formula	space group	case	method	remark	result	measured
tetragonal Ti2RuNi2Al5 intermetallic	P4/mmm, no. 123	-	HSE06	-	calculated band gap 0.00 eV	-
tetragonal tantalum boride (Ta3B2)	P4/mbm, no. 127	(101) slab, 7.2 Å thick film	r2SCAN	-	mean distance to the nearest neighbour 2.173 Å; distance between the film's outermost nuclei 6.452 Å; shortest distance between two atoms 1.823 Å	-
BiAs3Se6	P21/m	(010) surface, 5.7 Å film	WC	-	calculated smallest direct gap 0.539 eV	-
monoclinic Ca3Ni2Ga3 intermetallic	P21/m, no. 11	substitutional Hf impurity at the Ca site (9-fold site), substitution level 1/12	r²SCAN+SOC	doubtful: it includes the strain energy of another functional's geometry	substitution energy 0.22 eV	-
Y2RuIn3	P63/mmc	(10-10) surface, 5.0 Å film	PBEsol	-	density of states within about 0.2 eV of the Fermi level 0.770 states/eV per atom	-
tetragonal SnS2 (stannic sulfide)	I-42d, no. 122	substitutional Sb impurity at the Sn site, substitution level 1/10	HSE06	-	calculated widest gap near the Fermi level 1.389 eV; calculated gap between filled and empty levels 0.940 eV; net spin moment of the cell 1 μB; largest spin moment on one atom 0.138 μB	undoped SnS2 (2H, P-3m1): band gap = 2.2 eV (indirect)
cubic ZrCo4Au intermetallic	F-43m, no. 216	-	HSE12	-	density of states within about 0.4 eV of the Fermi level 0.210 states/eV per atom; spin polarisation near the Fermi level 25.84 %; largest spin moment on one atom 2.041 μB	-
Ni3Ge	Pmmn	-	PET-OMat-S (machine-learned potential)	-	volume 11.4 Å³ per atom	-
Co3Ni3Cu10	Cmmm	-	EAM (force field)	-	bulk modulus 129 GPa	-
tetragonal TiWRu3Co3 intermetallic	P-4m2, no. 115	neutral Co on the Ru site (next to 6 Co, 2 Ru, 2 Ti and 2 W), vs. pure elements, 32 atoms/cell	PBEsol	-	defect formation energy -0.01 eV	-
hexagonal Ca2Au3Zn6 intermetallic	P-62m, no. 189	(10-10) slab, 19.8 Å thick film	r²SCAN+SOC	-	work function 3.76 eV	-
orthorhombic PbSn3TeSe3	Amm2, no. 38	-	PET-OMAD-S (machine-learned potential)	-	bulk modulus 42 GPa	-
rhombohedral MoPd4 intermetallic	R-3m, no. 166	-	PBEsol	-	density of states within about 0.2 eV of the Fermi level 1.185 states/eV per atom	-
CsCl-type ScPt	-	(110) slab, 11.5 Å thick film	r2SCAN	-	surface energy 1.24 J/m²	-
In5AsSb4	I-4	(100) surface, 20.3 Å film	PBEsol	-	calculated smallest direct gap 0.509 eV	-
Ir2CoAl	-	(11-20) film, about 8 Å thick, with Ag for the outermost Al	HSE06	-	density of states within about 0.2 eV of the Fermi level 0.442 states/eV per atom; spin polarisation near the Fermi level 5.79 %; largest spin moment on one atom 2.216 μB	-
orthorhombic lutetium bismuth oxide (LuBiO3)	Pnma, no. 62	-	PBEsol	-	hole mass (harmonic mean over directions) 1.526 m_e; shear modulus (Hill average) 62.84 GPa; Young's modulus (Hill average) 163.7 GPa; Poisson's ratio (Hill average) 0.302; longitudinal speed of sound in a polycrystal 4.685 km/s	-
NbW4S8Se2	Cm	sheet, 1 layer	SG4	doubtful: it includes the strain energy of another functional's geometry	energy of formation -0.86 eV per atom	-
monoclinic Li4Ca2MgSi2N6	C2/m, no. 12	substitutional In impurity at the Si site, substitution level 1/4	LDA	doubtful: it includes the strain energy of another functional's geometry	substitution energy 6.26 eV	-
rhombohedral magnesium cadmium zinc sulfide (MgCd2ZnS4)	R3m, no. 160	(11-20) slab, 6.0 Å thick film	GAM	-	ionization potential 6.06 eV	-
La2CoMnO6	R-3	Al substituting for Mn, 1 in 4	r²SCAN+rVV10	-	density of states within about 0.4 eV of the Fermi level 0.216 states/eV per atom; spin polarisation near the Fermi level -85.51 %; net spin moment of the cell 22 μB; largest spin moment on one atom 2.781 μB	-
tetragonal YPtAg2 intermetallic	I4/mmm, no. 139	(100) slab, 4.0 Å thick film	PBEsol	-	density of states within about 0.2 eV of the Fermi level 0.673 states/eV per atom	-
orthorhombic ordered ZnSe0.5Te0.5	Pmm2, no. 25	substitutional Cl impurity at the Se site (site 2 of 2), substitution level 1/6	PBEsol	-	substitution energy 1.11 eV	-
tetragonal CoNi5In2 intermetallic	I4/mmm, no. 139	-	PBEsol	-	net moment 0.33 μB per atom	-